Task: estimate the HSE12+SOC result for LiAlSnPbO6 (R3) (remark: doubtful: it includes the strain energy of another functional's geometry).
Answer: mixing enthalpy with respect to R3 LiAlPb2O6 and R3 LiAlSn2O6 -3.702 meV/atom